First-principles data

Ru (space group #194), interstitial nitrogen atom paired with a substitutional phosphorus atom on the ruthenium site, 96-atom host supercell by PBEsol on rescaled r2SCAN geometries (remark: not checked against measurements; the interaction reaches far, so further shells and periodic images may matter; only an order of magnitude, with no vibrational entropy) → base-10 logarithm of the mass-action constant for pair formation at 100 °C (dilute solution, concentrations per host atom) 14.2, base-10 logarithm of the mass-action constant for pair formation at 400 °C (dilute solution, concentrations per host atom) 8.0
amorphous In-Ga-O with In:Ga = 1:5, O atom (bonded to 3 Ga; 2.70 Å from the defect) at an O vacancy holding two H (charge 0; as two H on metals; the missing O was bonded to 3 Ga; nearest metals Ga at 1.9 Å, Ga at 2.0 Å, Ga at 2.1 Å, Ga at 3.7 Å and Ga at 3.9 Å) by r2SCAN meta-GGA (remark: such values missed their lab check; a learned potential made the glass) → ¹⁷O NMR quadrupolar coupling parameter C_Q 6.00 MHz, electric-field-gradient (EFG) asymmetry η 0.33
WSe2, recoiling Se atom, 2H polytype, bonded to 3 W, 150-atom cell at 0 K, at r2SCAN+rVV10's lattice, kicked about 3° off [000-1], 128° from pointing at a bonded neighbour, on a line that passes 0.2 Å from the W atom 4.9 Å ahead, one trajectory after a recoil of 46.9 eV by r2SCAN molecular dynamics → PKA displacement magnitude Δr(t = 6.35 fs) 0.67 Å, PKA displacement magnitude Δr(t = 8.5 fs) 0.90 Å, PKA displacement magnitude Δr(t = 12.89 fs) 1.35 Å, PKA displacement magnitude Δr(t = 18.56 fs) 1.91 Å, PKA displacement magnitude Δr(t = 27.06 fs) 2.69 Å, PKA displacement magnitude Δr(t = 40.88 fs) 3.48 Å
CoCp2 adsorbed on bare bixbyite Y2O3(111), coverage 0.52 per nm², intact by RPBE-D3//r2SCAN+rVV10 (remark: not checked against measurements; partly dissociated, with a bond stretched by over 18%) → adsorption energy (negative if bound) -0.89 eV
gas-phase ligand swap Sb(N(CH$_{3}$)$_{2}$)3 + SiH$_{2}$Cl$_{2}$ → Sb(N(CH$_{3}$)$_{2}$)2Cl + SiH$_{2}$ClN(CH$_{3}$)$_{2}$ by PW6B95-D3(BJ)//ωB97X-D3(BJ) (remark: not checked against measurements; part of the path wasn't followed, so the barrier may be higher; a lower saddle may exist) → ΔH‡(298 K) relative to separated reactants on the singlet surface -0.3 kJ/mol
amorphous Ga-Zn oxide (Ga:Zn = 2:1), O atom (neighbours Ga at 1.81 Å (which has 4 O), Ga at 1.85 Å (3 O), Zn at 1.99 Å (4 O); 3.6 Å from the defect) at an O vacancy holding one H (charge 0; as H on metal; the missing O was bonded to 2 Ga and 1 Zn; nearest metals Ga at 1.7 Å, Ga at 1.9 Å, Zn at 2.0 Å, Zn at 3.1 Å and Ga at 3.3 Å) by r2SCAN meta-GGA (remark: a learned potential made the glass; it may ionize in a larger cell; this form is never the stable one in HSE06) → s-like net spin within the atom's PAW radius 0.011 electrons, p contribution to the atom's net spin in its projector augmented-wave (PAW) sphere 0.037 electrons
amorphous In-Zn-O with In:Zn = 1:3, O atom (bonded to 4 Zn at 1.89 to 2.03 Å), pristine structure from quench run 5 by LAK on r2SCAN geometries (remark: such values missed their lab check; a learned potential made the glass) → ¹⁷O NMR quadrupolar coupling parameter C_Q 2.20 MHz
nickel silicide NiSi (space group #62), randomly distributed Ti_Ni substitutional defects, 6.2 defects per 100 lattice sites, i.e. 12% of the Ni sublattice by DFT (PBEsol) (remark: a cell changed shape, which a film might not allow) → shortest Ti–Ti distance 2.52 Å, smallest separation between any titanium atom and its nearest nickel neighbour 2.53 Å, smallest separation between any titanium atom and its nearest silicon neighbour 2.38 Å, shortest Ni–Ni distance 2.46 Å, smallest separation between any nickel atom and its nearest silicon neighbour 2.21 Å, shortest Si–Si distance 2.38 Å
transition state of the gas-phase protolysis Cu(iPr-amd) + (CH3)3CNH2 → Cu((CH3)3CNH) + HiPr-amd, singlet path; HiPr-amd: N,N'-diisopropylacetamidine, iPr-amd: N,N'-diisopropylacetamidinate by ωB97X-D3(BJ) → bond-breaking Cu···N distance 1.92 Å, MBO of the breaking Cu–N bond 0.57, bond-breaking H···N distance 1.36 Å, MBO of the breaking H–N bond 0.52, forming Cu–N bond length 1.93 Å, Mayer bond order of the developing copper–nitrogen bond 0.62
Pd (space group #225), Ar in an interstitial position (Ar$_\text{i}$), most stable position, referenced to gas-phase Ar by PBEsol on rescaled r2SCAN geometries (remark: not checked against measurements; run without spin, though r2SCAN would give the crystal moments; the small cell strains the interstitial, raising its energy) → dissolution energy neglecting zero-point vibrations 9.08 eV, energy of solution corrected for zero-point vibrations using r2SCAN frequencies 9.12 eV
Ge(110), with one H on each top Ge atom, etch step (*Ge)(*GeH)GeBr2 → the surface without it + GeBr2(g) (GeBr2 leaving; once the site has reacted with 1 HBr), 1.36 nm² cell by r2SCAN+rVV10 (remark: not checked against measurements) → reaction energy to the adsorbed products, before desorption 0.05 eV
4H-SiC, N–Mg defect pair (N$_\text{C}$–Mg$_\text{Si}$), 4H polytype, charge 0, spin 1/2, on the hexagonal site of C and the quasi-cubic site of Si, about C1 symmetry, nucleus: C with 4 Si at 1.88 to 1.90 Å, 2.88 Å from the atom with the most spin, the higher in isotropic coupling's size of 2 such by r2SCAN on HSE06 geometries (remark: in a test radical the isotropic part was over 25% off the all-electron value) → isotropic HFCC for ¹³C 16.0 MHz, dipolar ¹³C hyperfine coupling constant T (A∥ = a$_{iso}$ + 2T) 7.03 MHz
amorphous Ga-Zn-O with Ga:Zn = 1:1, O atom (neighbours Ga at 1.81 Å (which has 4 O), Zn at 1.89 Å (4 O), Ga at 1.90 Å (3 O); 2.96 Å from the defect) at an O vacancy (charge 0; the missing O was bonded to 1 Ga and 2 Zn; nearest metals Ga at 1.5 Å, Zn at 1.8 Å, Zn at 2.1 Å, Ga at 2.8 Å and Ga at 3.3 Å) by HSE06 on r2SCAN geometries (remark: such values missed their lab check; a learned potential made the glass) → ¹⁷O NMR quadrupolar coupling parameter C_Q 5.52 MHz, electric-field-gradient (EFG) asymmetry η 0.52
•N≡Ga3 dangling bond with the N replaced by S, near the interface of Al$_{2}$SiO$_{5}$ on GaN(0001), d = 1.2 Å into GaN, interface 2: N-polar GaN(000$\bar{1}$)/Al$_{2}$SiO$_{5}$ by r2SCAN meta-GGA (remark: one site in one model; shallow levels aren't counted) → charge state with the lowest formation energy at every Fermi level in the GaN gap 0.00 e
amorphous In-Ga-Zn oxide (In:Ga:Zn = 3:2:1), Ga atom (bonded to 4 O; to 5 O without the defect; 2.39 Å from the defect) at an O vacancy (charge 0; the missing O was bonded to 3 In and 1 Ga; nearest metals In at 1.9 Å, In at 2.1 Å, In at 2.4 Å, Ga at 2.4 Å and Ga at 3.7 Å) by LAK on r2SCAN geometries (remark: such values missed their lab check; a learned potential made the glass; it may ionize in a larger cell) → nuclear quadrupole coupling constant C_Q of ⁷¹Ga 20.9 MHz
gas-phase silylation Hf(N(CH3)2)3Cp + Si2H6 → Hf(N(CH3)2)2(SiH3)Cp + SiH3N(CH3)2 by PW6B95-D3(BJ)//ωB97X-D3(BJ) (remark: not checked against measurements) → reaction enthalpy ΔH$_{r}$ (298 K) 22.9 kJ/mol